First-principles data

formula; space group; case; functional; remark; result; experimental value
NpH2; Fm-3m; +2.4% biaxial strain in the (001) plane, other dimensions held; PBEsol; not the ground state; "density of states within about 0.2 eV of the Fermi energy 1.601 states/eV per atom; ⟨vF⟩ 1.260 10⁵ m/s; spin polarization around the Fermi energy 77.14 %; maximum site-projected spin moment 3.013 μ_B; ΔE vs. the undeformed cell 6.914 meV per atom; average in-plane stress (σxx + σyy)/2 (tensile > 0) 3.652 GPa"; -
VMn2Ge; P4/mmm; -1.2% biaxial strain in the (100) plane; LDA; -; "density of states within about 0.2 eV of the Fermi energy 0.869 states/eV per atom; ⟨vF⟩ 2.312 10⁵ m/s; spin polarization around the Fermi energy -45.77 %; maximum site-projected spin moment 0.514 μ_B"; -
Ta4SiC2P; P-6m2; -; PBEsol; -; density of states within about 0.2 eV of the Fermi energy 0.287 states/eV per atom; -
L12 VPd3; -; +1% biaxial strain in the (001) plane; AM05; -; "density of states within about 0.2 eV of the Fermi energy 1.170 states/eV per atom; spin polarization around the Fermi energy 88.81 %; maximum site-projected spin moment 1.293 μ_B; ΔE vs. the undeformed cell 2.397 meV per atom; average in-plane stress (σxx + σyy)/2 (tensile > 0) 2.704 GPa"; -
PtPdAuGa; P4mm; -; HSE06; -; "density of states within about 0.2 eV of the Fermi energy 0.233 states/eV per atom; ⟨vF⟩ 10.31 10⁵ m/s; polycrystalline shear modulus in the Voigt-Reuss-Hill approximation 48.13 GPa; Young's modulus (Voigt–Reuss–Hill average) 132.3 GPa; elastic tensor component C11 236.1 GPa; elastic tensor component C12 137.4 GPa"; -
Ta5Cu; P4/mmm; -; BEEF-vdW; -; density of states within about 0.2 eV of the Fermi energy 1.116 states/eV per atom; -
FeNi3; I4/mmm; on the lattice of FePd3; mBEEF; -; "density of states within about 0.2 eV of the Fermi energy 0.782 states/eV per atom; ⟨vF⟩ 3.190 10⁵ m/s; spin polarization around the Fermi energy -60.04 %; maximum site-projected spin moment 3.368 μ_B"; unstrained FeNi3 (Pm-3m): ordered moment = 3 μB (for Fe, ordered alloy, approximate value, neutron scattering)
In4NPBi2; P3m1; at 8 GPa; PBEsol; doubtful; density of states within about 0.2 eV of the Fermi energy 0.370 states/eV per atom; -
Ta3Ir4Al; P4/mmm; -; SOGGA; -; density of states within about 0.2 eV of the Fermi energy 0.587 states/eV per atom; -
Co2WAl3; P-4m2; -; PBEsol; -; "density of states within about 0.2 eV of the Fermi energy 0.946 states/eV per atom; polycrystalline shear modulus in the Voigt-Reuss-Hill approximation 44.40 GPa; Young's modulus (Voigt–Reuss–Hill average) 121.5 GPa; elastic tensor component C11 245.9 GPa; elastic tensor component C12 114.4 GPa; elastic tensor component C13 109.8 GPa"; -
TiSi2; P6422; -; HSE06; -; density of states within about 0.2 eV of the Fermi energy 0.297 states/eV per atom; -
Fr2CuCl5; P4/mmm; -0.75% biaxial strain in the (001) plane; PBEsol; -; "density of states within about 0.2 eV of the Fermi energy 0.509 states/eV per atom; spin polarization around the Fermi energy 38.75 %; ΔE vs. the undeformed cell 0.231 meV per atom; average in-plane stress (σxx + σyy)/2 (tensile > 0) -0.109 GPa"; -
W6InSn; Pm-3; -; v2-sregTM; -; density of states within about 0.2 eV of the Fermi energy 0.533 states/eV per atom; -
Mo2Co3Si4; Imm2; +3.6% biaxial strain in the (001) plane, other dimensions held; mBEEF; -; density of states within about 0.2 eV of the Fermi energy 0.752 states/eV per atom; -
AgPd2Sn4; R-3m; -; PBEsol; doubtful; density of states within about 0.2 eV of the Fermi energy 0.349 states/eV per atom; -
CuMo8; I4/mmm; +1.5% uniaxial strain along [110]; MS0; -; "density of states within about 0.2 eV of the Fermi energy 0.724 states/eV per atom; ΔE vs. the undeformed cell 2.269 meV per atom; uniaxial stress (tension positive) 3.397 GPa"; -
TiVGe4; F222; -; revTPSS; -; density of states within about 0.2 eV of the Fermi energy 0.443 states/eV per atom; -
TaMo3Ir2Co2; Fmm2; -; PBEsol; -; density of states within about 0.2 eV of the Fermi energy 0.751 states/eV per atom; -
Al4Ru2CoCu; Amm2; -; r2SCAN; -; "density of states within about 0.2 eV of the Fermi energy 0.218 states/eV per atom; spin polarization around the Fermi energy 13.51 %; maximum site-projected spin moment 0.567 μ_B"; -
Hg3PdGa2Al3; P-62m; on the lattice of Mg3PdGa2Al3; optB88-vdW; -; density of states within about 0.2 eV of the Fermi energy 0.369 states/eV per atom; -
PbSnCdSe3; I4mm; on the lattice of PbSnZnSe3; HSEsol; -; density of states within about 0.2 eV of the Fermi energy 0.044 states/eV per atom; -
MgCo4Ga3; P4/mmm; -; LDA (VWN); -; density of states within about 0.2 eV of the Fermi energy 0.328 states/eV per atom; -
Ba2IrRuIn4; Amm2; -; r2SCAN; -; density of states within about 0.2 eV of the Fermi energy 0.608 states/eV per atom; -
MoNiCuAl; P4mm; +2% biaxial strain in the (100) plane, other dimensions held; r2SCAN; -; "density of states within about 0.2 eV of the Fermi energy 0.509 states/eV per atom; ⟨vF⟩ 4.748 10⁵ m/s"; -